Calculated properties

Within r²SCAN, the bound I–vacancy pair, with the vacancy on the Ta site, in cubic tantalum carbide (TaC) (space group Fm3̄m, cubic) (I next to 6 C) (remark: not checked against measurements; the small cell strains the interstitial, raising its energy) is found to have a binding energy of interstitial iodine to the vacancy excluding ZPE (positive for attraction) of 7.24 eV and a ZPE-corrected binding energy of interstitial iodine to the vacancy (positive for attraction) of 7.25 eV.
The bound I–vacancy pair, with the vacancy on the Al site, in cubic platinum dialuminide (PtAl₂) (space group Fm3̄m, cubic) (I next to 4 Pt and 6 Al) was studied in RPBE on rescaled r2SCAN geometries (remark: not checked against measurements; the lowest interstitial has a host atom off its site, which may take a high barrier to reach; in the undisturbed crystal it would dissolve less, bind to vacancies much more strongly and perhaps move faster), where its binding energy of interstitial iodine to the vacancy excluding ZPE (positive for attraction) equals 1.43 eV and its trapping energy of interstitial iodine at the vacancy (positive if trapping is favourable, including r2SCAN zero-point energy) equals 1.43 eV.
The bound I–vacancy pair, with the vacancy on the Si site, in orthorhombic nickel monosilicide (NiSi) (space group Pnma, orthorhombic) (I next to 6 Ni and 3 Si) was studied in r2SCAN+rVV10 on rescaled r2SCAN geometries (remark: not checked against measurements; the lowest interstitial has a host atom off its site, which may take a high barrier to reach; the small cell strains the interstitial, raising its energy), where its binding energy of interstitial iodine to the vacancy excluding ZPE (positive for attraction) equals 4.55 eV and its trapping energy of interstitial iodine at the vacancy (positive if trapping is favourable, including r2SCAN zero-point energy) equals 4.55 eV.